monoclinic ordered Ir2NiPdGe1.5Si2.5 [No. 6] by GGA-PBE (remark: doubtful: it includes the strain energy of another functional's geometry) -> energy of mixing from Ir4Ni4Ge3Si5 and Ir4Pd4Ge3Si5 in the Pm structure 7.861 meV/atom